r2SCAN meta-GGA run on lanthanum iridium tin antimonide (La2Ir4SnSb3) (P-4m2) finished: NN Ir–Sb separation = 2.57 Å, NN Ir–Sn separation = 2.64 Å, NN La–Sb separation = 3.40 Å
r2SCAN meta-GGA run on LiTeF5 (Cc) finished: NN Li–F separation = 1.85 Å, NN Te–F separation = 1.87 Å
r2SCAN+U+rVV10 run on V3O7 (trivanadium heptaoxide) (P1) finished: NN V–O separation = 1.55 Å
r2SCAN+rVV10 run on rubidium palladium uranium sulfide (RbPdUS3) (Cmcm) finished: NN Pd–S separation = 2.40 Å, NN U–S separation = 2.67 Å, NN Rb–S separation = 3.31 Å
r2SCAN meta-GGA run on Sc-Rh-Al compound Sc3RhAl2 (P4/mmm) finished: NN Sc–Rh separation = 2.80 Å, NN Sc–Al separation = 2.92 Å
r2SCAN meta-GGA run on scandium zirconium phosphide (Sc3ZrP4) (Cmmm) finished: NN Sc–P separation = 2.65 Å, NN Zr–P separation = 2.65 Å
r2SCAN meta-GGA run on yttrium gold selenide (Y6Au2Se) (P21/c) finished: NN Y–Se separation = 2.80 Å, NN Y–Au separation = 2.94 Å
r2SCAN meta-GGA run on lanthanum manganese arsenide (LaMnAs2) (I4/mmm) finished: NN Mn–As separation = 2.57 Å, first-neighbor distance r(As–As) = 2.92 Å, NN La–As separation = 3.03 Å